DFT results

Formula & Space group & Case & Theory & Remark & Result \\
\hline
diamond cubic silicon & - & complex of an antimony substitutional and a nitrogen substitutional, charge 0, C3v symmetry, local vibrational mode: the only one, 2-fold degenerate & RPBE at r2SCAN's lattice & - & harmonic vibrational frequency (64-site supercell, single k-point) 669 1/cm \\
quartz (silicon dioxide) & P3₂21 & complex of a copper interstitial and a carbon substitutional on silicon, charge +2, C1 symmetry, local vibrational mode: the highest of 2 & r2SCAN & its lab check passed, but had no case like this & harm. freq. 1538 1/cm; harmonic vibrational wavenumber after ¹²C → ¹³C isotopic substitution of the defect's C 1499 1/cm; harmonic wavenumber after ¹⁶O → ¹⁸O isotopic substitution of one oxygen atom 1.27 Å from the defect's carbon 1521 1/cm \\
InGaZnO4 & P2/m & N on O's site next to interstitial H, Ga and Zn ordered in rows, charge 0, Cs symmetry, local vibrational mode: the 2nd highest of 3, a bend or wag of H across its bond to N & r2SCAN & - & harm. freq. 990 1/cm; localised-mode wavenumber in the harmonic approximation for ¹⁵N rather than ¹⁴N on the defect's N site 988 1/cm \\
hydroxylated monoclinic HfO2(-111), with 2.3 terminal OH and 2.3 bridging OH per nm² & - & band of the Hf-O stretch of O bonded to C and Hf (mixed with the antisymmetric Hf-O stretch of O bonded to C and two Hf; one mode per cell) at the reacting site after the step O-H* + Hf(OMe)4 → O-Hf(OMe)3* + MeOH, 1.3 nm² cell & PBEsol & such values missed their lab check in r2SCAN+rVV10; the product may have lower forms & harm. freq. 476 1/cm \\
α-Al2O3 & R-3c & vacancy of Al next to interstitial H, charge -2, C1 symmetry, local vibrational mode: the 3rd highest of 3, a bend or wag of H across its bond to O & r2SCAN & - & harm. freq. 934 1/cm \\
β-Si₃N₄(0001) covered with NH₂ (6.0 nm⁻²) and NH (6.0 nm⁻²) & - & band of the bend of CH bonded to two C and Hf (the 4th highest in wavenumber of 5 such; 5 modes per cell) at the reacting site after the step N-H* + Hf(MeCp)2Me(OMe) → N-Hf(MeCp)2(OMe)* + CH4, cell area 1.5 nm² & PBEsol & such values missed their lab check in r2SCAN+rVV10; the product may have lower forms & mean harmonic wavenumber weighted by IR intensity 864 1/cm \\
β-Ga2O3 & C2/m & N on O's site next to a vacancy of Ga, charge +3, at a 4-fold site of Ga and a 3-fold site of O, C1 but nearly Cs symmetry, local vibrational mode: the 3rd highest of 3, mostly of atoms other than the defect's N & RPBE at r2SCAN's lattice & its lab check passed, but had no case like this; the defect's name may not fit its relaxed structure & harm. freq. 885 1/cm \\
4H-SiC & P63mc & As on Si's site next to Mg on Si's site, 4H polytype, charge +1, Cs symmetry, local vibrational mode: the 3rd highest of 4, mostly of atoms other than the defect's Mg, in a phonon gap & RPBE at r2SCAN's lattice & its lab check passed, but had no case like this & harm. freq. 657 1/cm \\